Simulation summary

the solution equilibrium [Sc(NH2OH)(H2O)6]^3+ <=> [Sc(NH2O)(H2O)5]^2+ + H2O + H^+ (water as solvent) (ligand, in any protonation state: hydroxylamine) was studied in ωB97M-V/SMD//B3LYP-D4 with 12 explicit outer waters plus a DLPNO-CCSD(T) correction found without them (remark: the same calculation in ωB97M-V/SMD missed its lab check; the method's mean absolute error on like measurements is 1.9 log units; a structure keeps a stray imaginary mode), where its pKa value at 25 °C equals 2.6.